Computed values

We ran r2SCAN meta-GGA on an In atom (bonded to 6 O at 2.09 to 2.63 Å) in amorphous InGaZnO4 (cooled at 3 K/ps) (defect-free, quenched sample 8) (remark: such values missed their lab check, which had only other elements; a learned potential made the glass) and found that its ¹¹⁵In nuclear quadrupole coupling constant (C_Q) is -244 MHz and its quadrupole asymmetry parameter η is 0.76.